{"formula": "substrate-free ZrO2 film 6 cation layers thick, cut parallel to the (001) plane of the monoclinic P21/c crystal", "case": "bare 2×1 supercell of 54 Å² with 1 Si substituting for Zr, dopants in cation layer 2 from the surface", "xc": "LDA on r2SCAN+rVV10 geometries", "remark": "the same calculation in r2SCAN+rVV10 missed its lab check; the doped film is only metastable with the dopants in the middle", "dopant segregation energy referenced to the film's central layers (negative when segregation is favoured) [eV per Si]": -0.384}
{"formula": "substrate-free Hf0.5Zr0.5O2 film 6 cation layers thick, cut parallel to the (-111) plane of the monoclinic P21/c crystal", "case": "Hf and Zr in alternate planes, 2×1 cell, bare, doped with 1 Si for Hf per 88 Å² cell, dopants in the outermost cation layer", "xc": "PBEsol on r2SCAN+rVV10 geometries", "remark": "the same calculation in r2SCAN+rVV10 missed its lab check", "dopant segregation energy referenced to the film's central layers (negative when segregation is favoured) [eV per Si]": -1.232}